First-principles data

With PBEsol, we obtain for a sheet of PbFI (-1% uniaxial strain in its plane, at right angles to a shortest lattice vector) a strain energy Es of 0.513 meV per atom and a uniaxial stress (tension positive) of -0.462 N/m. With B1WC, we obtain for LaLuCl2Br4 (C2) (remark: doubtful: the step to a band edge, which was taken from another method's bands, may not hold here) a calculated energy gap of 5.4 eV.